DFT results

| Compound | Case | Method | Remark | Segregation energy from a substitutional site in bulk CoSi2 (negative if bound) (most stable site) [eV] |
|---|---|---|---|---|
| Sb on the Si sublattice at the Σ3 (112)[11̄0] symmetric tilt GB of CaF2-type CoSi₂ | one solute atom per 1.04 nm² | RPBE | not checked against measurements | -0.64 |